Crystal, Symmetry, System, Theory, Wavenumber below which vibrational modes carry 50% of the heat current [1/cm], Wavenumber below which vibrational modes carry 90% of the heat current [1/cm]
Cu2Cr3TiS8, R-3m, at 600 K, DFT (r2SCAN), 42, 113